Simulation summary

Within r²SCAN+rVV10, wurtzite AlN(0001) sandwiched between short-circuited Ru(0001) electrodes (8 cation planes thick, hcp Ru strained to fit the film, abrupt single-domain model, with 1 N added for each outermost cation at its top interface, polarized toward the top interface, at the interface that the polarization points away from) (remark: not checked against measurements) is found to have an areal density of N(film)–Ru(electrode) contacts of 12.0 per nm², a closest N(film)···Ru(electrode) contact of 2.19 Å, a mean separation of film N and electrode Ru atoms in contact across the interface of 2.20 Å, an areal density of Al(film)–Ru(electrode) contacts of 16.0 per nm², a closest Al(film)···Ru(electrode) contact of 2.82 Å and a mean separation of film Al and electrode Ru atoms in contact across the interface of 2.92 Å.

Within r²SCAN+rVV10, the short-circuited Ru(0001)/Pca2_1-ZrO$_{2}$(111)/Ru(0001) heterostructure (6 cation planes thick, hcp Ru strained to fit the film, abrupt single-domain model, polarization counted from cubic fluorite, with 1/2 O removed and 1/2 N added for each outermost cation at its top interface, polarized toward the top interface, at the interface that the polarization points toward) (remark: not checked against measurements) is found to have an areal density of N(film)–Ru(electrode) contacts of 13.1 per nm², a closest N(film)···Ru(electrode) contact of 2.03 Å, a mean separation of film N and electrode Ru atoms in contact across the interface of 2.07 Å, an areal density of O(film)–Ru(electrode) contacts of 2.2 per nm², a closest O(film)···Ru(electrode) contact of 2.14 Å and a mean separation of film O and electrode Ru atoms in contact across the interface of 2.14 Å.